Calculated properties

| crystal | symmetry | theory | remark | result |
|---|---|---|---|---|
| TiGeSi | No. 63 | a learned potential, on a structure that the potential relaxed and DFT didn't | - | volume of the MLFF-optimized structure without DFT optimization 15.04 A^3/atom; MLFF formation energy E_form of the MLFF-optimised structure without DFT re-optimisation -0.422 eV atom⁻¹; MLIP energy above competing phases (MLIP-relaxed structure, no DFT relaxation) 50 meV atom⁻¹ |
| CaMgPd | P-62m | r²SCAN | - | formation energy from the elements -0.59 eV atom⁻¹ |
| Na2LiI3 | No. 36 | r²SCAN+rVV10 | - | static dielectric constant 5.4 |
| cubic antiperovskite Mg3AsN | - | HSE | without LO-TO splitting | ω_max(Γ) 558 cm-1 |